ordered In$_{0.5}$Ga$_{0.5}$S$_{0.5}$Se$_{0.5}$ [No. 160]
functional: PET-MAD-S 1.6+D3(BJ) (machine-learned potential)
B$_{0}$: 34 GPa

In2PAs [P3m1], (11-20) surface, 6.3 Å film
functional: PBE0@PBE
IP: 6.05 eV